DFT results

Task: estimate the MS-PBEl result for Cu2ZnSnSeSTe2 [Cm] (remark: doubtful: it includes the strain energy of another functional's geometry).
Answer: E_mix (ref. Cu₂ZnSnSe₂Te₂ and Cu₂ZnSnS₂Te₂, both Fmm2) -1.711 meV atom⁻¹

Task: estimate the r2SCAN meta-GGA result for Cu₄Zn₂Sn₂SeS₃Te₄ [Cm, #8].
Answer: E_mix (ref. Cu₂ZnSnSe₂Te₂ and Cu₂ZnSnS₂Te₂, both Fmm2) 0.224 meV atom⁻¹